When Zr2Ge3Si [Pmma] is calculated with DFT-r2SCAN, the volume per atom is 17.9 Å³ per atom. We ran r2SCAN+rVV10 on SiSeS [P2$_1$/c] (remark: without LO-TO splitting) and found that its maximum zone-center phonon frequency (no LO-TO splitting) is 589 1/cm. When ZrMoAl$_6$ [P4/mmm] is calculated with HSE06 with spin-orbit coupling, the HSE06+SOC band gap is 0.00 eV and the E$_{inv}$ (HSE06, negative for inverted bands) is -2.69 eV. When Ca$_2$MnAs$_2$ [Ibam] is calculated with r2SCAN+rVV10 (remark: without scattering by spins), the lattice thermal conductivity κ$_a$ at 300 K from r2SCAN BTE calculations is 3.51 W/(m·K), the κ$_{lat}$,b (300 K, BTE, r2SCAN) is 2.61 W/(m·K), the lattice thermal conductivity along [001] at 300 K obtained by solving the BTE with r2SCAN force constants is 4.58 W/(m·K), the lattice contribution to the thermal conductivity at 300 K (directional average, single isotope per element, r2SCAN + BTE) is 3.58 W/(m·K) and the κ$_L$ along the highest-κ direction at 300 K (r2SCAN, BTE) is 4.58 W/(m·K). When HfW2O8 [C2/c] is calculated with G₀W₀@r2SCAN, the G0W0 onset of fast impact ionisation for electrons is 9.14 eV, the calculated G₀W₀ QP energy gap taken as input to the ionization rates is 5.52 eV, the onset energy of fast impact ionization for holes (G0W0) is 17.2 eV and the G0W0 quasiparticle lifetime of electrons 15 eV above the conduction band minimum is 1.35 fs. When RbCO$_2$N$_3$ [Pm] is calculated with DFT-HSE06, the E$_{form}$ is -0.23 eV/atom. When Pd$_4$Ag$_3$ [Immm] is calculated with DFT-r2SCAN, the E$_{form}$ is -0.05 eV/atom. When ErCuO$_2$ [R$\bar{3}$m] is calculated with r2SCANh (remark: 4f moments left out), the magnetic moment per atom is 0.00 μB/atom. When chalcopyrite ZnSiAs$_2$ [I$\bar{4}$2d] is calculated with the Wannier-Mott model (on r2SCAN's masses and permittivity) (remark: by the Wannier-Mott model), the calculated binding energy of the exciton associated with the optical gap is 0.01 eV. We ran Boltzmann equation in r2SCAN on ZrTe$_4$ [P4/mcc] and found that its off-diagonal share of the lattice thermal conductivity at 300 K from r2SCAN Boltzmann transport is 2.01 % and its mean phonon Γ/ω (r2SCAN, 300 K) is 1.4 %. We ran DFT-PBEsol on Ni$_3$Al$_7$ [Im$\bar{3}$m] and found that its crystal density is 4.22 g/cc, its energy relative to the most stable decomposition products is 18 meV atom⁻¹ and its D(E$_F$) is 0.28 per eV per atom. We ran derived from AMSET without the carriers' screening of phonons (r2SCAN's bands fitted to HSE06's, with spin-orbit coupling), and from the phonons' Boltzmann equation (r2SCAN) on ZnAl$_2$GeN$_4$ [Pmn2$_1$] (temperature: 300, bands: hse06, carriers: electrons, doping: 19) and found that its zT_max (n-type, 300 K, calculated κ$_{lat}$) is 0.0021. We ran Boltzmann equation in the hybrid HSE06, with In's mass set to 300 on ZrTiInN [P$\bar{3}$m1] (temperature: 300, mass of: In, mass: 300.0) and found that its average fractional linewidth Γ/ω at T = 300 K from the HSE06 phonon BTE with a fictitious mass for one atomic species is 0.73 %, its κ$_C$/(κ$_P$ + κ$_C$) at T = 300 K (phonon BTE, HSE06, mass substitution on one element) is 0.55 %, its HSE06-BTE ratio of four-phonon to total scattering for heat-conducting modes at T = 300 K, with the mass of one atomic species altered is 9.9 % and its Λ$_{50}$% of κ$_L$ accumulation (300 K, BTE, HSE06, one element's mass changed) is 41.7 nm. We ran an optimally tuned hybrid (PBE-based, with a spin-orbit correction) on chalcopyrite CuGaTe$_2$ and found that its min. direct gap minus E$_g$ (optimally tuned hybrid DFT) is 0.00 eV. We ran r2SCAN+rVV10 on the (102) face of CdBeSe$_2$ [I$\bar{4}$2d] and found that its surface formation energy is 0.55 J m⁻². We ran revTPSS on ZrNbNi6 [P-6m2] and found that its crystal density is 9.09 g/cc and its D(E$_F$) is 0.61 per eV per atom.